Simulation summary

crystal	symmetry	functional	result
triclinic Ag<sub>3</sub>C<sub>2</sub>O<sub>6</sub>(111) surface	P-1	r²SCAN	surface energy 0.23 J/m^2
Zr5ZnSb3	P63/mcm	r²SCAN	magnetic moment per atom 0.00 Bohr magnetons per atom